First-principles data

We ran HSE06 on r²SCAN geometries on an O atom (bonded to 3 In and 1 Zn; 3.83 Å from the defect) at interstitial H (charge +1; as a hydroxyl; nearest metals In at 2.6 Å, In at 2.7 Å, In at 2.9 Å, In at 3.0 Å and In at 3.2 Å) in amorphous In-Zn-O with In:Zn = 5:1 (remark: such values missed their lab check; a learned potential made the glass) and found that its ¹⁷O NMR quadrupolar coupling parameter C_Q is 2.48 MHz.
We ran DFT-r2SCAN on an O atom (bonded to 2 In and 1 Ga; 2.53 Å from the defect) at interstitial H (charge -1; as H on metal; nearest metals Zn at 1.6 Å, In at 1.8 Å, Zn at 3.0 Å, Ga at 3.2 Å and In at 3.3 Å) in a-InGaZnO4 model prepared by cooling at 270 K/ps (remark: such values missed their lab check; a learned potential made the glass; usually not the lowest form at this charge; includes a lasting rearrangement of the glass) and found that its ¹⁷O NMR quadrupolar coupling parameter C_Q is 6.02 MHz and its quadrupole asymmetry parameter η is 0.36.
When an O atom (bonded to 1 Ga and 3 Zn; 3.09 Å from the defect) at an O vacancy (charge +2; the missing O was bonded to 1 In, 1 Ga and 2 Zn; nearest metals Ga at 2.0 Å, Zn at 2.1 Å, Zn at 2.6 Å, In at 2.7 Å and Zn at 3.2 Å) in amorphous InGaZnO_x (In/Ga/Zn molar ratio 1/1/4) is calculated with LAK on r²SCAN geometries (remark: such values missed their lab check; a learned potential made the glass; includes a lasting rearrangement of the glass), the ¹⁷O NMR quadrupolar coupling parameter C_Q is -2.55 MHz.
When an O atom (neighbours Zn at 2.00 Å (which has 4 O), Zn at 2.02 Å (4 O), Zn at 2.09 Å (4 O), In at 2.20 Å (6 O); 3.44 Å from the defect) at an O vacancy (charge 0; the missing O was bonded to 1 In and 3 Zn; nearest metals In at 1.7 Å, Zn at 1.7 Å, Zn at 1.7 Å, Zn at 2.6 Å and Zn at 3.3 Å) in amorphous In-Zn oxide (In:Zn = 1:1) is calculated with HSE06 on r²SCAN geometries (remark: such values missed their lab check; a learned potential made the glass), the ¹⁷O NMR quadrupolar coupling parameter C_Q is 2.89 MHz and the quadrupole asymmetry parameter η is 0.69.
When an O atom (bonded to 2 Ga and 1 Zn; 2.55 Å from the defect) at interstitial H (charge -1; as H on metal; nearest metals Ga at 1.6 Å, Zn at 1.8 Å, Zn at 2.8 Å, Ga at 2.9 Å and Ga at 2.9 Å) in amorphous Ga-Zn oxide (Ga:Zn = 1:2) is calculated with DFT-r2SCAN (remark: such values missed their lab check; a learned potential made the glass; usually not the lowest form at this charge), the ¹⁷O NMR quadrupolar coupling parameter C_Q is -4.95 MHz and the quadrupole asymmetry parameter η is 0.80.
When an O atom (bonded to 1 In and 2 Ga; 3.27 Å from the defect) at an O vacancy (charge 0; the missing O was bonded to 4 In; nearest metals In at 1.9 Å, In at 2.1 Å, In at 2.2 Å, Ga at 3.3 Å and In at 3.6 Å) in amorphous In-Ga-O with In:Ga = 1:2 is calculated with HSE06 on r²SCAN geometries (remark: such values missed their lab check; a learned potential made the glass), the ¹⁷O NMR quadrupolar coupling parameter C_Q is 5.34 MHz.
When an O atom (bonded to 1 In, 1 Ga and 1 Zn; 3.42 Å from the defect) at an O vacancy holding one H (charge -1; as H on metal; the missing O was bonded to 3 Ga; nearest metals Ga at 1.4 Å, In at 2.1 Å, Zn at 2.4 Å, Ga at 3.3 Å and Ga at 3.4 Å) in amorphous InGaZnO_x (In/Ga/Zn molar ratio 1/3/2) is calculated with LAK on r²SCAN geometries (remark: such values missed their lab check; a learned potential made the glass; metals trap two of the electrons, and in HSE06 such forms are almost never as stable as charge +1), the ¹⁷O NMR quadrupolar coupling parameter C_Q is 3.94 MHz.
We ran r²SCAN with semicore states on an O atom (bonded to 1 In and 3 Ga at 1.86 to 2.28 Å) in amorphous In-Ga-O with In:Ga = 1:5 (defect-free, quenched sample 2) (remark: such values missed their lab check; a learned potential made the glass) and found that its ¹⁷O NMR quadrupolar coupling parameter C_Q is -3.14 MHz.
We ran LAK on r²SCAN geometries on an O atom (bonded to 1 Ga and 2 Zn; 2.81 Å from the defect) at an O vacancy (charge 0; the missing O was bonded to 1 Ga and 2 Zn; nearest metals Zn at 1.6 Å, Ga at 1.6 Å, Zn at 2.2 Å, Zn at 2.6 Å and Ga at 3.3 Å) in amorphous InGaZnO_x (In/Ga/Zn molar ratio 1/3/6) (remark: such values missed their lab check; a learned potential made the glass) and found that its ¹⁷O NMR quadrupolar coupling parameter C_Q is 3.95 MHz.
When an O atom (bonded to 3 In at 2.11 to 2.15 Å) in amorphous In-Ga-Zn oxide (In:Ga:Zn = 3:1:2) (defect-free, quenched sample 5) is calculated with LAK on r²SCAN geometries (remark: such values missed their lab check; a learned potential made the glass), the ¹⁷O NMR quadrupolar coupling parameter C_Q is 4.43 MHz.
We ran HSE06 on r²SCAN geometries on an O atom (bonded to 4 In; 2.89 Å from the defect) at an O vacancy holding one H (charge +1; as H on metal; the missing O was bonded to 3 In; nearest metals In at 2.2 Å, In at 2.2 Å, In at 2.3 Å, In at 3.8 Å and In at 3.8 Å) in amorphous In2O3 (remark: such values missed their lab check; a learned potential made the glass) and found that its ¹⁷O NMR quadrupolar coupling parameter C_Q is 1.65 MHz.
We ran DFT-r2SCAN on an O atom (bonded to 3 In and 1 Ga; 2.33 Å from the defect) at an O vacancy (charge +2; the missing O was bonded to 1 In and 3 Ga; nearest metals In at 2.0 Å, Ga at 2.3 Å, Ga at 2.5 Å, Ga at 2.6 Å and Ga at 2.9 Å) in amorphous In-Ga oxide (In:Ga = 1:1) (remark: such values missed their lab check; a learned potential made the glass) and found that its ¹⁷O NMR quadrupolar coupling parameter C_Q is 2.90 MHz and its quadrupole asymmetry parameter η is 0.68.
We ran LAK on r²SCAN geometries on an O atom (bonded to 1 In and 2 Ga; 2.66 Å from the defect) at interstitial H (charge -1; as H on metal; nearest metals Ga at 1.6 Å, Ga at 1.7 Å, Ga at 2.9 Å, Ga at 3.1 Å and Ga at 3.2 Å) in amorphous InGaZnO_x (In/Ga/Zn molar ratio 1/4/1) (remark: such values missed their lab check; a learned potential made the glass; usually not the lowest form at this charge) and found that its ¹⁷O NMR quadrupolar coupling parameter C_Q is 5.02 MHz.
When an O atom (bonded to 2 In, 1 Ga and 1 Zn at 1.85 to 2.37 Å) in amorphous In-Ga-Zn oxide (In:Ga:Zn = 5:1:3) (defect-free, quenched sample 1) is calculated with HSE06 on r²SCAN geometries (remark: such values missed their lab check; a learned potential made the glass; the sign means little, as η is near 1), the ¹⁷O NMR quadrupolar coupling parameter C_Q is -1.16 MHz.
When an O atom (bonded to 3 In and 1 Zn; to 4 In without the defect; 3.69 Å from the defect) at interstitial H (charge -1; as a hydroxyl; nearest metals In at 2.7 Å, In at 2.8 Å, In at 2.9 Å, Ga at 2.9 Å and Zn at 3.1 Å) in amorphous InGaZnO_x (In/Ga/Zn molar ratio 3/1/1) is calculated with HSE06 on r²SCAN geometries (remark: such values missed their lab check; a learned potential made the glass; it may ionize in a larger cell; metals trap two of the electrons, and in HSE06 such forms are almost never as stable as charge +1; includes a lasting rearrangement of the glass), the ¹⁷O NMR quadrupolar coupling parameter C_Q is -2.22 MHz.
When an O atom (bonded to 2 In, 1 Ga and 1 Zn at 1.88 to 2.27 Å) in amorphous InGaZnO_x (In/Ga/Zn molar ratio 3/2/1) (defect-free, quenched sample 2) is calculated with DFT-r2SCAN (remark: such values missed their lab check; a learned potential made the glass), the ¹⁷O NMR quadrupolar coupling parameter C_Q is 4.63 MHz and the quadrupole asymmetry parameter η is 0.68.